Bi2Ge3O9 in P63/m, Ga substituting for Ge, 1 in 6 | HSE (remark: doubtful) | total spin moment ms of the cell 0.000 μB | maximum site-projected spin moment 0.000 μB
monoclinic calcium gallium iodide (CaGaI₃) in #12, (110) face, 19.4 Å film | HSEsol | CBM depth below vacuum 2.63 eV